PbGe7SeTe7 (space group Cm), uniaxial [100] strain of -4.5%
functional: GGA-PBEsol
remark: doubtful: the gap is so narrow that the bands may be inverted
average electron effective mass: 0.19 m_e

NbCuO3 (space group P21/c), (001)-plane biaxial strain: -2%
functional: GGA-PBEsol
median ħω of optical transitions: 3.490 eV
strain energy per atom: 6.985 meV per atom
mean in-plane stress σ_∥ (positive = tensile): -4.895 GPa

Ga2PdCo2IrMn2 (space group Pmmm)
functional: r²SCAN
magnetization M: 1.19 μ_B/atom

ZrTi5CrN7 (space group R3m)
functional: GGA-PBEsol
magnetization M: 0.15 μ_B/atom

MoGa (space group Pm-3m)
functional: GGA-PBEsol
average DOS within approximately ±0.2 eV of the Fermi level: 0.905 states/eV per atom
mean Fermi velocity ⟨v_F⟩: 5.448 10⁵ m/s
energy relative to the I41/amd phase: 17.99 meV per atom

Ge3Sn4 (space group P-3m1)
functional: GGA-PBEsol
enthalpy of formation: 0.11 eV per atom

Sn2MgSrSe4 (space group Cmmm), (100)-plane biaxial strain: -1.5%
functional: LDA
strain energy per atom: 4.181 meV per atom
mean in-plane stress σ_∥ (positive = tensile): -1.795 GPa

CO2 (space group Pbcn)
functional: RS-DDH
computed electronic band gap: 11.67 eV